Computed values

Q: What does r2SCAN+rVV10 give for initially bare Rh(111), after adsorbing 12.1 Cl per nm² (0.75 nm² cell) (remark: a rebuilt layer, which a real surface needn't reach; from a provisional projection; r2SCAN+rVV10's magnetism here may be an artefact)?
A: The arithmetic mean of the Cl-Rh ICOHP over added Cl atoms bonded to 2 Rh is -2.33 eV and the mean chlorine–rhodium bond order (ICOBI) for added chlorine bound to 2 Rh is 0.35.